Task: estimate the DFT (PBEsol) result for K₂MgCl₂I₂ (I4/mmm).
Answer: median optical transition energy 7.788 eV and hole effective mass mh* harmonically averaged over directions 1.022 m0

Task: estimate the DFT (r2SCAN) result for PbZrS₃ (Pm3̄m).
Answer: median optical transition energy 3.135 eV

Task: estimate the MS1 result for Cu₂SiSe₃ (Cc) ((100) biaxial strain, ε = +4.5%).
Answer: median optical transition energy 3.231 eV

Q: What does r²SCAN+D3(BJ) give for N (P6₃/mmc) (under 0.5 GPa pressure)?
A: The median optical transition energy is 11.90 eV.

Q: What does LAK give for Mg₂AsN₃ (Cmc2₁) (+1.12% shear deformation between [100] and [001])?
A: The median optical transition energy is 9.086 eV.

Task: estimate the rev-vdW-DF2 result for AuCuBi₂O₂S₂ (P4̄m2) (constrained to the AgCuBi₂O₂S₂ lattice).
Answer: median optical transition energy 3.621 eV

Q: What does r²SCAN+rVV10 give for H₂Ca₂O₃ (P3̄m1) (-0.8% uniaxial strain parallel to [112̄0])?
A: The median optical transition energy is 10.47 eV, the strain energy is 0.372 meV per atom and the applied uniaxial stress (σ > 0 for tension) is -0.976 GPa.

Q: What does DFT (r2SCAN) give for BaZn₂As₂ (P3̄m1)?
A: The median optical transition energy is 3.564 eV.